Simulation summary

formula & space group & theory & remark & result \\
\hline
Gd$_2$Rh$_{12}$Sb$_7$ & #147 & PBE+U & - & volume per atom 19 Å3/atom \\
La$_2$GaAlS$_6$ & #123 & DFT (LDA) & doubtful & density of states within about 0.2 eV of the Fermi energy 0.188 states/eV per atom \\
C$_5$Si & #164 & PET-MAD-S 1.6 (machine-learned potential) & - & volume per atom 7 Å3/atom \\
MgMnAlO$_4$ & #74 & PBE+U & - & magnetization M 0.0 Bohr magnetons per atom \\